| Formula | Symmetry | System | Theory | Remark | Result |
|---|---|---|---|---|---|
| Aurivillius-phase strontium bismuth tantalate | Cmc21 | carbon-on-tantalum substitution | r²SCAN | - | dNN(C–O) at q = +3 1.29 Å; displacement of C from the lattice site in charge state +3 1.19 Å; dNN(C–O) at q = -1 1.26 Å; displacement of C from the lattice site in charge state -1 1.24 Å |
| MgZnO2 | Pmc21 | carbon-on-zinc substitution, ordered phase of the alloy | DD-RSH-CAM | this charge state isn't settled | dNN(C–O) at q = +2 1.41 Å; displacement of C from the lattice site in charge state +2 0.04 Å; dNN(C–O) at q = 0 1.27 Å; displacement of C from the lattice site in charge state 0 1.43 Å |